Computed values

Ag₂F₆GaPd [P-1, #2], (110) facet, 9.7-Å-thick slab by r2SCAN+SOC (remark: doubtful: the cells may differ in a second way, such as a distortion that only some of them made, so their differences needn't come from the stated change) => work function 6.05 eV
As₂Se₃, point defect Si(As) (6-fold site) in a sheet, 25% Si doping by DFT (r2SCAN) (remark: doubtful) => work function 4.32 eV